Compound; Case; Functional; Mean bond distance from Si in the top atomic layer to neighbouring host atoms [angstrom]; avg. Si-host bond length (Si in atomic layer 2) [angstrom]; ⟨d(Si–host)⟩ for Si in atomic layer 3 [angstrom]; Average bond length between Si and its host neighbors in the fourth atomic layer [angstrom]; Mean length of the Si atom's bonds to the host (in the eighth atomic layer) [Å]
H-covered diamond(111); neutral Si atom on C's site, 0.88 nm² cell; r2SCAN+rVV10; 1.77; 1.77; 1.74; 1.72; 1.72